{"compound": "Pb2As2S3Po2", "space_group": "P-3m1", "method": "rVV10", "bulk modulus [GPa]": 45}
{"compound": "ordered Ta2.5Nb1.5N3", "space_group": "C2/m", "method": "PBEsol", "bulk modulus [GPa]": 321}
{"compound": "Y2Se3", "space_group": "P-3m1", "method": "PBEsol", "bulk modulus [GPa]": 61}
{"compound": "Tl2Al3P3S3", "space_group": "Pmm2", "method": "PET-OMat-S (machine-learned potential)", "bulk modulus [GPa]": 39}
{"compound": "Mo3Pt5", "space_group": "Pmm2", "method": "PET-OMat-S (machine-learned potential)", "bulk modulus [GPa]": 243}
{"compound": "NaAlSiSe4", "space_group": "I-4", "method": "SevenNet-l3i5 (machine-learned potential)", "bulk modulus [GPa]": 23}
{"compound": "FeZnPb2O6", "space_group": "R3", "method": "PET-OMat-S (machine-learned potential)", "bulk modulus [GPa]": 122}
{"compound": "FeCoPtNi", "space_group": "Pmmm", "method": "EAM (force field)", "bulk modulus [GPa]": 185}
{"compound": "LaCu2Ga", "space_group": "R-3m", "method": "PET-OMat-S (machine-learned potential)", "bulk modulus [GPa]": 74}
{"compound": "Mg2ZrRu4Ge", "space_group": "P4/mmm", "method": "PBEsol", "bulk modulus [GPa]": 180}
{"compound": "LiLuS2", "space_group": "R-3m", "method": "PBEsol", "bulk modulus [GPa]": 55}
{"compound": "Nb8Mn", "space_group": "I4/mmm", "method": "GFN1-xTB (tight binding)", "bulk modulus [GPa]": 99}
{"compound": "AuGaSTe", "space_group": "Cc", "method": "HSE06", "bulk modulus [GPa]": 22}
{"compound": "ordered Ga0.5Al0.5As0.5Sb0.5", "space_group": "Pmc2_1", "method": "PBEsol", "bulk modulus [GPa]": 60}
{"compound": "Sn2LaTaO6", "space_group": "R-3", "method": "PBEsol", "bulk modulus [GPa]": 79}
{"compound": "In4AlN4As", "space_group": "R3m", "method": "MACE-MPA-0 (machine-learned potential)", "bulk modulus [GPa]": 96}
{"compound": "NbSn4", "space_group": "I-42m", "method": "PET-OMat-S (machine-learned potential)", "bulk modulus [GPa]": 65}
{"compound": "ordered Mg0.5Cd0.5S0.75Se0.25", "space_group": "Pmm2", "method": "MACE-MPA-0 (machine-learned potential)", "bulk modulus [GPa]": 50}
{"compound": "Sb2STe2", "space_group": "P2/m", "method": "SevenNet-0+D3(BJ) (machine-learned potential)", "bulk modulus [GPa]": 44}
{"compound": "TiFeCoGe", "space_group": "F-43m", "method": "r2SCAN", "bulk modulus [GPa]": 207}
{"compound": "Zr6MnNi", "space_group": "I4/mmm", "method": "MACE-MPA-0 (machine-learned potential)", "bulk modulus [GPa]": 102}
{"compound": "SnS", "space_group": "P-6m2", "method": "PBEsol", "bulk modulus [GPa]": 53, "measured": "SnS (gamma): bulk modulus 86 GPa"}
{"compound": "NbZn2Tl", "space_group": "P4/mmm", "method": "PET-MAD-S 1.6 (machine-learned potential)", "bulk modulus [GPa]": 111}
{"compound": "Ti2VReS8", "space_group": "Imm2", "method": "rVV10", "bulk modulus [GPa]": 52}